DFT results

| Formula | Space group | System | Functional | Calculated band gap E_g [eV] |
|---|---|---|---|---|
| orthorhombic K2NaGaP2 | #72 | +3% strain along the [010] axis, no transverse cell relaxation | PBE | 1.16 |